First-principles data

Calculations on the removal of one surface atom as Ru(g) on Cl/Ru(0001) with 4.0 Cl atoms nm⁻² adsorbed on the originally clean surface (surface unit cell of 0.76 nm²) with rev-vdW-DF2//r²SCAN+rVV10 (remark: not checked against measurements; an upper bound) yield an E_rem, lowest value among the sites found, any ligands sourced from the surface of 8.62 eV.
With DFT-r2SCAN, we obtain for an interstitial H atom at the (11-20) PSF in ZnO (P63mc) (R = 1/2[1-101], q = +1) (remark: not checked against measurements) an E_seg at the most favorable fault site, negative for attraction to the fault of -0.672 eV.
Calculations on a freestanding (011)-oriented ZrO2 thin film 8 cation layers thick, cut from the ferroelectric orthorhombic Pca2_1 phase (polarization along c, 2 OH⁻ adsorbed on the positive surface and 2 H⁺ on the negative surface per 38 Å² cell) with r²SCAN+rVV10 (remark: not checked against measurements; sensitive to the arrangement of H; the k-mesh can miss a band edge) yield an ionisation energy of the positively polarised face of 5.84 eV, an ionization energy (IE) at the face with negative polarization charge of 5.28 eV, an electron affinity of the positive polar surface of 2.05 eV, a depth of the conduction band minimum below the vacuum level of the negative polar face of 1.49 eV and a calculated electronic band gap (counting any surface states) of 3.8 eV.
With rev-vdW-DF2, we obtain for RhCl(PF3)2(ads) on NH-precovered Rh(111) with a NH areal density of 5.7 × 10^14 cm⁻² (1.57 nm² surface supercell) (remark: this method missed its lab check on clean surfaces; it may split as it lands) a change in E_ads with respect to the pristine surface (positive = less strongly bound) of 0.22 eV.
Calculations on the reaction CH3NH* → CH3N* + H* on Si-terminated C49-TiSi2(021) (axes a < c < b) with harmonic transition-state theory on RPBE//rev-vdW-DF2 yield a log₁₀ of the forward rate constant kf (s⁻¹) at 200 °C of 1.5, a log₁₀ of the forward rate constant kf (s⁻¹) at 300 °C of 3.6, a log₁₀ of the forward rate constant kf (s⁻¹) at 400 °C of 5.0 and a base-10 logarithm of the per-site reverse rate constant in s⁻¹ at 300 °C and unit coverages of 4.2.
Calculations on Rh_Ga in wurtzite GaN (spin magnetic moments of 0 and 1 μB in charge states +2 and +1, respectively) with HISS (remark: this method missed its lab check) yield a (+2/+1) CTL above the VBM of 1.00 eV and a (+2/+1) CTL below the CBM of 3.06 eV.
With DFT-PBEsol, we obtain for the Rh_2 cluster on α-cristobalite SiO2(101) (2.4 OSiMe3/nm², 2.4 OH/nm²) (most stable configuration found, no reaction with the surface) (remark: the same calculation in r2SCAN+rVV10 missed its lab check; an atom lies within the surface; may include a change of the surface itself; rests on an intact structure that is metastable against reacting with the surface; a cluster changed between flat and heaped in this method; the flat form isn't level) an average adatom–adatom binding energy per atom of the cluster, isolated-adatom reference (positive = attractive) of 0.64 eV and a single-atom removal energy, referenced to an isolated adatom on the surface of 1.27 eV.
Calculations on the reaction N-H* + HfCl4 → N-HfCl3* + HCl on TiN(111) fully covered by NH groups sitting where the next N atoms would be (0.93 nm² surface unit cell) with optB88-vdW//r²SCAN+rVV10 (remark: r2SCAN+rVV10 missed its lab check on barriers) yield an Ea from the adsorbed state of 0.41 eV and a ΔE‡ relative to the separated reactants of -1.02 eV.
Calculations on O-site vacancy in amorphous quaternary In–Ga–Zn–O, In:Ga:Zn = 3:1:1 (simulation cell of 168 atoms, sample ID 6) with r²SCAN + transition-state theory (remark: a learned potential made the glass; not checked against measurements; the highest saddle's energy is only estimated) yield a lg(D / cm² s⁻¹) at 300 °C, Fermi level at EC, with trapping at charge 0 of -13.0 and a lg(D / cm² s⁻¹) at 400 °C, Fermi level at EC, with trapping at charge 0 of -11.3.
Calculations on the (C_N + H_i) complex in Si2N2O (Cmc21) (charge -1, spin 1/2, about C1 symmetry, nucleus: O with 2 Si at 1.60 to 1.64 Å, 2.34 Å from the atom with the most spin) with PBEsol on HSE06 geometries (remark: this charge is never the stable one) yield a ¹⁷O isotropic hyperfine coupling constant of -41.7 MHz, an A_dip(¹⁷O) (A∥ = A_iso + 2A_dip) of -8.01 MHz, a CQ(¹⁷O) of -4.95 MHz and a net spin within the atom's Voronoi cell of 0.052 electrons.
Calculations on ytterbium-doped tetragonal ZrO2 (space group P42/nmc) with Yb on 18.8% of its cation sites and compensating vacancies on 4.69% of its O sites (relaxed lattice parameters and positions (zero stress), one Zr26Yb6O61 SQS, no configurational averaging) with r²SCAN+rVV10 (remark: nearer to cubic than to tetragonal) yield a mass density ρ of 6.746 g/cc and an effective frequency of the polar lattice vibrations of 248 1/cm.
Calculations on a Zn atom (neighbours O at 1.91, 1.91 and 2.08 Å; H at 1.68 Å; nearest metal Ga at 3.12 Å; 1.68 Å from the defect) at interstitial H (charge -1; as H on metal; nearest metals Zn at 1.7 Å, In at 1.9 Å, In at 3.4 Å, Zn at 3.5 Å and Ga at 3.5 Å) in low-density amorphous InGaZnO4 (4.75 g/cm³) with DFT-r2SCAN (remark: not checked against measurements; a learned potential made the glass; usually not the lowest form at this charge; includes a lasting rearrangement of the glass; without the cell's charged background, about 0.2 eV higher per unit of positive charge; with the core hole its sign may differ) yield an initial-state Zn 1s core-level binding energy shift relative to the Zn average in the defect-free film of -0.35 eV and an initial-state Zn 1s core-level shift (CLS) from the same atom's binding energy in the pristine structure of -0.42 eV.
Calculations on an isolated system of one neutral lithium atom and one neutral tantalum atom (lowest-energy state found, classical scattering from the repulsive branch, Li incident on Ta at rest, as a function of laboratory energy) with scalar-relativistic r²SCAN (remark: not checked against measurements) yield an elastic stopping cross section at 104 eV of 15.5 eV Å², an elastic stopping cross section at 312 eV of 25.0 eV Å², an elastic stopping cross section at 1038 eV of 37.8 eV Å² and an elastic stopping cross section at 3115 eV of 48.0 eV Å².
With DFT-r2SCAN, we obtain for a Zn atom (bonded to 4 O; 2.30 Å from the defect) at interstitial H (charge -1; as H on metal; nearest metals In at 1.8 Å, Zn at 1.9 Å, Zn at 1.9 Å, Zn at 2.3 Å and Ga at 3.2 Å) in amorphous In-Ga-Zn oxide (In:Ga:Zn = 2:1:1) (remark: not checked against measurements; a learned potential made the glass; usually not the lowest form at this charge; without the cell's charged background, about 0.2 eV higher per unit of positive charge; with the core hole its sign may differ) an initial-state Zn 1s core-level binding energy shift relative to the Zn average in the defect-free film of -0.63 eV and an initial-state Zn 1s core-level shift (CLS) from the same atom's binding energy in the pristine structure of -0.17 eV.
With r²SCAN + T-matrix and Boltzmann transport, we obtain for Cd_Ga in zincblende GaAs (-1 charge state, excluding phonon scattering by free carriers) (remark: this method missed its lab check on dopants that give free carriers; the defect's scattering is probably a little low) a defect concentration at which κ_latt(300 K) is 10% below its defect-free value of 9.8e+18 cm⁻³ and a defect concentration at which κ_latt(300 K) is 50% below its defect-free value of 2.5e+20 cm⁻³.
Calculations on one Cl2 molecule in hydrogenated amorphous silicon carbon nitride (SiCN:H) with 21 at.% H (model composition Si46N32C26H28) (at rest in the lowest-energy site of one cell, centered 1.77 Å from the nearest atom of the pristine glass, shortest contact Cl–H 1.93 Å) with r²SCAN+rVV10 (remark: the glass is a bond-switching model; for the intact gas, which may also react with the glass) yield a QTAIM charge of the molecule of -0.29 e, a molecular bond distance d_mol of 2.118 Å, a greatest distance moved by any atom of the glass of 0.58 Å and a strain energy E_strain of the host glass of 0.60 eV.